We ran PBEsol on a (100)-oriented surface of F₂KNO in No. 62 (film 3.4 angstroms in thickness) and found that its CBM depth below vacuum is 2.67 eV.